HSE06 gives Be1 O4 V1 Y1 in P21/m a theoretical band gap of 3.04 eV.